Computed values

SiTa [I-4m2, No. 119] by revTPSS → density of electronic states g(E) within roughly 0.2 eV on either side of the Fermi level 0.499 states/eV per atom
Ti [Im-3m, No. 229] by LDA → density of electronic states g(E) within roughly 0.2 eV on either side of the Fermi level 2.026 states/eV per atom, ⟨v_F⟩ 3.293 10⁵ m/s
SnIn2SiO6 [I4/m, No. 87] by LDA → density of electronic states g(E) within roughly 0.2 eV on either side of the Fermi level 0.286 states/eV per atom
L12 NbZn3 [Pm-3m, No. 221] by LDA+SOC → density of electronic states g(E) within roughly 0.2 eV on either side of the Fermi level 0.340 states/eV per atom, ⟨v_F⟩ 5.531 10⁵ m/s
ordered Ba0.5Ca0.5Sb2 [Pm, No. 6], (001) in-plane biaxial strain of +1.6%, no out-of-plane cell relaxation by PBE (remark: doubtful) → density of electronic states g(E) within roughly 0.2 eV on either side of the Fermi level 0.223 states/eV per atom
HfZr2Ti2N5 [R3m, No. 160], biaxially strained by -0.75% in the (0001) plane by vdW-DF-cx → density of electronic states g(E) within roughly 0.2 eV on either side of the Fermi level 0.362 states/eV per atom
Na5PF2 [P4/mmm, No. 123], under an applied pressure of 12 GPa by LDA → density of electronic states g(E) within roughly 0.2 eV on either side of the Fermi level 0.137 states/eV per atom
ordered Hg0.5Zn0.5Se [R-3m, No. 166], lattice parameters set to PbZnSe2 values by PBE → density of electronic states g(E) within roughly 0.2 eV on either side of the Fermi level 0.438 states/eV per atom
TaCrRu2N4 [P3m1, No. 156] by PBEsol → density of electronic states g(E) within roughly 0.2 eV on either side of the Fermi level 0.770 states/eV per atom, spin polarization around the Fermi energy 25.80 %, maximum local spin moment 1.658 Bohr magnetons
HfSSe [P63mc] by LDA (remark: doubtful) → density of electronic states g(E) within roughly 0.2 eV on either side of the Fermi level 0.139 states/eV per atom
ScRuGe [P-62m] by vdW-DF-C09 → density of electronic states g(E) within roughly 0.2 eV on either side of the Fermi level 0.308 states/eV per atom
Sc6HgAlC2 [P4/mmm, No. 123], (001) in-plane biaxial strain of -2.25%, no out-of-plane cell relaxation by LDA → density of electronic states g(E) within roughly 0.2 eV on either side of the Fermi level 0.705 states/eV per atom
rock-salt ZrC, biaxially strained by +2.4% in the (110) plane by PW91 → density of electronic states g(E) within roughly 0.2 eV on either side of the Fermi level 0.156 states/eV per atom, ⟨v_F⟩ 5.434 10⁵ m/s
TiVMoC2 [R3m, No. 160] by PW91 → density of electronic states g(E) within roughly 0.2 eV on either side of the Fermi level 0.419 states/eV per atom
Mo6AlSn [Pm-3] by SCAN → density of electronic states g(E) within roughly 0.2 eV on either side of the Fermi level 0.537 states/eV per atom
ordered TiSi0.75Ge0.25 [P2/m, No. 10], biaxially strained by -1.2% in the (001) plane by revPBE → density of electronic states g(E) within roughly 0.2 eV on either side of the Fermi level 0.557 states/eV per atom, energy relative to the unstrained structure 2.253 meV atom⁻¹, half-trace of the in-plane stress tensor (compression negative) -2.018 GPa